DFT results

[r2SCAN+rVV10] amorphous SiO2 with a surface F coverage of 4.1 nm⁻², etch step (*O)2SiF2 + FNO(g) → (*O)SiF3 + *ONO (FNO breaking the Si-O back bond; once the site has reacted with 1 HF), 1.45 nm² slab cell, reaction at the Si with starting bonds of 1.56 and 1.57 Å to F and 1.60 and 1.60 Å to O, of which the 1.60 Å one is cleaved (remark: one patch of a glass that a learned potential made; one site of one small amorphous model; the surface is metastable, as it has a lower form): final-state length of the newly formed Si–F bond = 1.56 Å, O-N distance in the product between the atoms that were meant to bond = 1.74 Å